Computed values

r2SCAN+U predicts that trigonal Cl6CsNaPu (No. 163) has a number of electrons in occupied 5p states per Cs atom of 6.0, an occupied Cs 5p band centre relative to the VBM of -6.00 eV, a number of electrons in occupied 6d states per Pu atom of 2.2, a number of electrons in occupied 5f states per Pu atom of 4.8, an occupied Pu 5f band centre relative to the VBM of -1.45 eV and a number of electrons in occupied 3p states per Cl atom of 5.4.
r2SCAN gives Ca2AgZn3Ge4 (P-4m2) a number of electrons in occupied 4d states per Ag atom of 9.8, an Ag 4d-band center vs. E_F (occupied states) of -5.24 eV, a number of electrons in occupied 3d states per Zn atom of 9.9, a Zn 3d-band center vs. E_F (occupied states) of -7.72 eV, a number of electrons in occupied 4s states per Ge atom of 1.7 and a Ge 4s-band center vs. E_F (occupied states) of -8.52 eV.